Compound, Case, Functional, Remark, Passivation reaction energy (negative if exothermic) exchanging atoms with orthorhombic S8 and N2 molecules (Fermi level at mid-gap of GaN) [eV]
"•N≡Ga3 dangling bond with the N replaced by S, near the interface of SiO2 on polar-face GaN", "in the GaN, 1.1 Å away from interface 2 with SiO2, nitrogen face (000-1)", DFT-r2SCAN, one site in one model; not checked against measurements, -0.77